First-principles data

Q: What does HSEsol give for the (110) face of K2LiInAs2 (Cmce, #64) (9.9 Å film)?
A: The computed electronic band gap is 1.3 eV.

Task: estimate the HSE06 result for the (11-20) face of BaRh2Zn (R-3m, #166) (6.6 Å film).
Answer: computed electronic band gap 0.0 eV

Q: What does LDA give for the (110) face of Ni3AgAl4 (P4/mmm, #123) (6.1 Å film)?
A: The computed electronic band gap is 0.0 eV.

Q: What does HSE06 give for the (110) surface of Pt3Ag5 (P4/mmm) (5.9 Å film)?
A: The computed electronic band gap is 0.0 eV.

Q: What does HISS give for the (100) face of ScCoC2 (P4/nmm, #129) (5.0 Å film)?
A: The computed electronic band gap is 0.0 eV.

Q: What does optB88-vdW give for the (001) face of Ta3Al (Cmcm, #63) (4.7 Å film)?
A: The computed electronic band gap is 0.0 eV.
Experiment gives bulk Ta3Al (phase not stated) a band gap of 0 eV (metallic, no gap).

Q: What does HSE06+D3(BJ) give for a free-standing 2D crystal of ZrTe3 (P2_1/m, #11) (2 layers)?
A: The computed electronic band gap is 0.0 eV.
When bulk ZrTe3 (monoclinic, P21/m) is measured, the band gap is 0 eV (a metal, no gap).

Q: What does HSE06 give for the (001) surface of La3FeC3 (Cmcm) (13.6 Å film)?
A: The computed electronic band gap is 0.0 eV.